With r2SCAN+D3(BJ)-ATM, we obtain for RbMgSbBr6 in P312 (remark: doubtful) an electron effective mass of 1.12 electron masses.